RPBE gives Si-site S at the Σ11 symmetric tilt grain boundary with (113) boundary plane and [11̄0] tilt axis in fluorite CoSi₂ (one solute atom per 0.94 nm²) (remark: not checked against measurements) an energy of the solute at its most stable segregation site minus that on a substitutional site in bulk CoSi₂ of -0.36 eV.